DFT results

Formula	Space group	Theory	Shear modulus [GPa]	Young's modulus [GPa]	Poisson ratio	Density [g/cm³]	Hydrostatic bulk modulus [GPa]	Universal anisotropy index	measured
CuSiO3·H2O	R-3	DFT (r2SCAN)	43.7	114	0.31	3.30	99.6	0.45	density 3.3 g/cm³ (dioptase, specific gravity)
YPd$_3$Ga$_4$	P4/mmm, no. 123	DFT (r2SCAN)	16.5	47.1	0.43	7.87	111	1.2	-
Cs$_2$Se$_3$	Cmc2$_1$, no. 36	r2SCAN+rVV10	7.6	19.4	0.28	4.51	14.4	0.43	-
CsMgF$_3$	Pm$\bar{3}$m, no. 221	DFT (r2SCAN)	42.8	107	0.25	4.82	72.9	0.49	-
InGaSiF$_6$	P3m1, no. 156	DFT (r2SCAN)	5.5	15.0	0.36	3.92	16.5	1.8	-
La$_5$MgZn$_6$	Immm, no. 71	DFT (r2SCAN)	21.9	56.5	0.29	6.16	44.5	0.77	-
CuAu$_2$Zn$_6$	C2/m, no. 12	DFT (r2SCAN)	36.3	99.0	0.36	10.9	122	1.3	-
Pd$_2$Se$_3$	R$\bar{3}$c, no. 167	DFT (r2SCAN)	24.9	69.1	0.39	7.31	99.6	0.24	-
BaCaMgSbP	Cmc2$_1$, no. 36	r2SCAN+rVV10	24.4	61.2	0.25	3.92	40.3	0.81	-
ScMn$_6$Ge$_6$	P6/mmm, no. 191	DFT (r2SCAN)	101	243	0.21	7.32	139	0.09	-
CaZrNi2	P4/mmm	DFT (r2SCAN)	37.1	96.4	0.30	5.64	79.3	0.46	-
Cd3Te2Se	Cc	r2SCAN+rVV10	13.9	37.9	0.36	5.74	46.1	1.1	-